According to PBEsol, La2MgNY in No. 123 (remark: without LO-TO splitting) has a highest-frequency Γ mode without LO–TO splitting of 338 cm^-1.

According to AM05, ScTiCu4SiAl in P4/mmm has a formation energy per atom of -0.35 eV/atom.

According to PET-OMAD-S (machine-learned potential), AuMg2Ni in No. 225 has a bulk modulus B of 92 GPa.

According to vdW-DF-C09, FeRhPt4 in Amm2 (on the lattice of FeRhNi4) has a density of states within about 0.2 eV of the Fermi energy of 1.016 states/eV per atom, a spin polarization P close to the Fermi level of 27.13 % and a highest spin magnetic moment among all atomic sites of 2.467 Bohr magnetons.